Compound; Space group; Method; Result
stannite GaZn2CuSe4; I-42m; perturbation theory (r2SCAN); electronic contribution to the dielectric constant as entered in AMSET 7.6
Ge2SiS6; C2/c; r2SCAN+rVV10; magnetic moment per atom 0.0 μB/atom